Calculated properties

Formula & Space group & System & Theory & Remark & Result \\
\hline
Lu$_2$Ba$_3$O$_6$ (101) & I4/mmm, no. 139 & t$_{film}$ = 12.6 Å & HSE & - & electron affinity 1.1 eV \\
Al$_6$AgCu$_3$Sc$_2$ & P$\bar{6}$m2, no. 187 & - & OFR2 & - & density of states within about 0.4 eV of the Fermi level 0.302 states/eV per atom \\
Ga$_5$Co$_6$Hf & Cmmm, no. 65 & - & r²SCAN & - & magnetic moment 0.3 μB/atom \\
Zr$_8$Ge$_2$C$_3$N$_3$ & P$\bar{3}$m1, no. 164 & neutral Ge-on-N antisite defect (site 2 of 2), 48-atom supercell & HSE & - & density of states within about 0.4 eV of the Fermi level 0.253 states/eV per atom \\
Ge$_5$Si & P31m, no. 157 & Al atom occupying a Si lattice site, 1/6 substitution & optPBE-vdW & - & calculated gap between filled and empty levels 0.000 eV \\
D019 GaFe$_3$ & P6$_3$/mmc, no. 194 & - & PBEsol+DMFT & - & calculated band gap 0.0 eV \\
MoBaO$_4$ (100) & P2$_1$/m, no. 11 & t$_{film}$ = 13.8 Å & r²SCAN & - & ionization potential 6.4 eV \\
GaPtLa$_2$ & P2$_1$/m, no. 11 & neutral Ga vacancy, 32-atom supercell & GGA-PBEsol & - & density of states within about 0.4 eV of the Fermi level 0.999 states/eV per atom \\
RhRb$_3$F$_6$ & P$\bar{1}$, no. 2 & neutral Rb vacancy (7-fold site), 30-atom supercell & r²SCAN & - & calculated widest gap near the Fermi level 2.568 eV; calculated gap between filled and empty levels 0.000 eV \\
CrHf$_4$N$_5$ & R$\bar{3}$m, no. 166 & neutral Cr vacancy, 40-atom supercell & r²SCAN & doubtful & net spin moment of the cell 7.043 μB \\
Au$_3$Pt & Pmm2, no. 25 & Pd atom occupying an Au lattice site (site 1 of 3), 1/24 substitution & HSE & - & density of states within about 0.4 eV of the Fermi level 0.313 states/eV per atom \\
Ni$_4$PtHf & F$\bar{4}$3m, no. 216 & - & r²SCAN & - & lattice constant a 6.698 Å \\